DFT (PBE) run on ordered Sc₀.₅In₀.₅N (R3̄m), Vac_Sc⁰, +2% biaxial strain in the (0001) plane (cubic {111}), 28-atom supercell finished: average outward relaxation of the first-neighbor shell around the defect = 0.198 angstrom, maximum host-atom displacement = 0.200 angstrom
r2SCAN meta-GGA run on In₂Al₂As₃P (Fmm2), Hg_In, x_Hg = 10% finished: cell parameter a = 8.188 angstrom, b-axis lattice constant = 8.250 angstrom, unit-cell edge length c = 11.74 angstrom, average bond length at the dopant site (4 nearest neighbors) = 2.609 angstrom, volume change per atom = -0.138 %
revPBE run on cubic perovskite CsSnBr₃ (remark: doubtful: it includes the strain energy of another functional's geometry) finished: E_f = -1.25 eV per atom
SevenNet-l3i5 (machine-learned potential) run on ScYN2 (P4/mmm), (110) surface, 7.1 Å film finished: surface formation energy = 0.88 J m-2